Crystal, System, Method, Remark, Result
Al(N(CH₃)₂)F₂ adspecies on the Al-terminated (100) surface of RuAl, -, rev-vdW-DF2, this method missed its lab check on binding energies, harmonic free energy of adsorption at 10 Pa (200 °C) -1.50 eV; harmonic free energy of adsorption at 10 Pa (300 °C) -1.21 eV; harmonic free energy of adsorption at 10 Pa (400 °C) -0.92 eV
amorphous In-Ga-Zn oxide (In:Ga:Zn = 3:1:2), "O atom (bonded to 1 Ga and 3 Zn; 2.72 Å from the defect) at interstitial H (charge -1; as H on metal; nearest metals In at 1.7 Å, Zn at 2.4 Å, Zn at 2.4 Å, Zn at 2.5 Å and In at 2.8 Å)", HSE06 on r²SCAN geometries, such values missed their lab check; a learned potential made the glass; usually not the lowest form at this charge, quadrupole coupling C_Q of ¹⁷O -1.93 MHz
H₃O⁺-assisted cleavage of the Si–N bond of Si(NHSiH₃)₂F-NHSiH₃ (a Si3N4 model cluster) by H₃PO₄ in water, "reactants plus 3 explicit H2O, preformed etchant complex conc. 1 M, associative mechanism", r²SCAN-D4/SMD//B3LYP-D4, this method missed its lab check; ωB97M-V's Si-N barriers are far below those from measured etch rates, "Gibbs energy barrier at 25 °C (largest rise from the reactants or any minimum reached first) 22.5 kJ/mol; log10 of the Eyring rate per bond in s⁻¹ (25 °C, 1 mol/L of preassociated etchant) 8.9"
"individual N atom on a suspended, defect-free hexagonal bilayer SiO₂ membrane", -, rev-vdW-DF2 on r²SCAN+rVV10 geometries, "r2SCAN+rVV10 missed the one such barrier measured; the atom probably desorbs more easily than it passes; a lower state that displaces an atom of the sheet isn't counted; partly strain, at r2SCAN+rVV10's lattice constant", barrier to pass through the sheet from its deepest site 0.42 eV